Computed values

formula, system, method, remark, E_VB(K) − E_(VB−1)(K) [meV], average electrostatic potential at the top-layer atoms relative to the bottom-layer atoms [mV]
AbA BcB-stacked Janus bilayer WSSe (S-W-Se/Se-W-S), "under -2% biaxial strain, stacking listed bottom to top, anions in uppercase", HSE06 on r²SCAN+rVV10 geometries, not checked against measurements, 35, -25.4